{"compound": "orthorhombic CsMnVF6", "space_group": "Imma, no. 74", "method": "r²SCAN", "ρ [g/cm³]": 3.94, "decomposition energy (negative if stable) [meV atom⁻¹]": -19, "crystal binding energy relative to isolated atoms [eV/atom]": 4.71}